r2SCAN+rVV10 run on N2O adsorbed on bare Co(0001), coverage 1.19 per nm², intact (remark: at best metastable, as a reacted form is lower in r2SCAN+rVV10) finished: length of the shortest adsorbate-to-surface N-Co bond = 1.87 angstrom, length of the shortest adsorbate-to-surface O-Co bond = 1.86 angstrom, largest change in N–O bond distance upon adsorption = 0.190 angstrom, largest Δr(N–N) upon adsorption = 0.172 angstrom